| Compound | Symmetry | Case | measured | Theory | Remark | Result |
|---|---|---|---|---|---|---|
| CsAgCdTe2 | I-4m2 | - | - | DFT-LDA | - | calculated largest energy gap near the Fermi level 0.967 eV; calculated HOMO-LUMO gap 0.967 eV |
| ScZr2Rh4Zn | R-3m | - | - | GGA-PBEsol | - | DOS within ~0.2 eV of EF 0.627 states/eV per atom |
| Nb3W4Mo | P4mm | (110) surface, 4.5 Å film | - | r2SCAN meta-GGA | - | workfunction 4.49 eV |
| monoclinic Ba4SrCaO6 | C2/m | - | - | DFT-LDA | - | formation enthalpy -3.08 eV/atom |
| Cs2ZnSnTe4 | I-42m | - | - | OFR2 | doubtful: it includes the strain energy of another functional's geometry | formation enthalpy -0.71 eV/atom |
| rhombohedral AgAl7 | R-3m | H_i⁰ defect, periodic cell with 32 atoms | - | r2SCAN meta-GGA | - | max. displacement of host atoms 0.142 Å |
| NaAcTe2 | - | (11-20) film, about 9 Å thick ({110} on the underlying cubic axes), with Sb for the outermost Ac | - | GGA-PBEsol | - | mean nearest-neighbour (NN) spacing 3.012 Å; thickness t measured between outermost atomic centres 7.151 Å; substituent–host nearest-neighbor distance in the film 2.875 Å |
| monoclinic Hf2TaSe3Te3 | Cm | freestanding sheet, 1-layer-thick film | - | HSE06+D3(BJ) | - | calculated E_gap 0.00 eV |
| monoclinic Sn2Ge3Si7 | Pm | V_Ge⁰ defect (site 3 of 3), 24-atom cell, chemical potentials of the pure elements | - | SCAN | doubtful: it includes the strain energy of another functional's geometry | formation energy 2.59 eV |
| (010) orthorhombic Pb2SeTe surface | Pmn21 | slab thickness = 12.6 Å | - | HSEsol | doubtful: the cell's symmetry or starting geometry may have kept it from a lower structure | electron affinity 3.74 eV |
| SrAgSi | I-4m2 | Au substituting for Ag, 1 in 10 | - | GGA-PBEsol | - | DOS within ~0.4 eV of EF 0.538 states/eV per atom |
| Ni5Ga2Si | I4/mmm | (100) surface, 5.4 Å film | - | GGA-PBEsol | - | surface formation energy 1.86 J/m2 |
| (10-10) hexagonal ScPd2Ga surface | P63/mmc | slab thickness = 11.1 Å | - | mBEEF | doubtful: it includes the strain energy of another functional's geometry | surface formation energy 1.65 J/m2 |
| hexagonal In2Se | P63/mmc | V_In⁰ defect, supercell of 24 atoms, under indium-rich conditions | - | GGA-PBEsol | - | formation energy -0.09 eV |
| (100) tetragonal MgInAl surface | P4/nmm | slab thickness = 6.2 Å | - | HSE12s | doubtful | workfunction 3.93 eV |
| orthorhombic CaTiO3 | - | Sr_Ca defect, 1 of 8 replaced | undoped CaTiO3 (orthorhombic perovskite, Pnma): band gap = 3.46 eV | HSE06 hybrid DFT | - | calculated largest energy gap near the Fermi level 3.963 eV; calculated HOMO-LUMO gap 3.963 eV |
| trigonal AuCu7Sn8 | P-3m1 | V_Sn⁰ defect (site 2 of 4), 48-atom cell, chemical potentials of the pure elements | - | GGA-PBEsol | - | formation energy 1.83 eV |
| rhombohedral IrRh2Pt | R-3m | - | - | MS0 | doubtful: it includes the strain energy of another functional's geometry | formation enthalpy -0.03 eV/atom |
| TiNb5Al2C4 | P3m1 | Zr substituting for Nb (site 2 of 5), 1 in 20 | - | SevenNet-0 (machine-learned potential) | - | substitutional energy -0.31 eV |
| monoclinic CsGaSe2 | C2 | P_Se defect (6-fold site), 1 of 16 replaced | - | r2SCAN meta-GGA | - | net spin magnetic moment per cell 1 μB; maximum site-projected spin moment 0.455 μB |
| cubic Zn3N2 | Ia-3 | - | - | rev-vdW-DF2 | - | calculated HOMO-LUMO gap 0.000 eV |
| Pb6Cd2SeTe7 | Pm | neutral Cd vacancy (next to 6 Te), 32-atom cell, from the pure elements | - | rev-vdW-DF2 | doubtful: it includes the strain energy of another functional's geometry | formation energy 1.45 eV |
| SnPb2Ge2Si | Cm | - | - | r2SCAN meta-GGA | - | mean interatomic distance between germanium and its 4 nearest neighbouring atoms 2.638 Å; mean interatomic distance between lead and its 4 nearest neighbouring atoms 2.793 Å |
| tetragonal AlIn2GaN4 | I-4 | - | - | GFN1-xTB (tight binding) | - | volume per atom 14.7 Å^3/atom |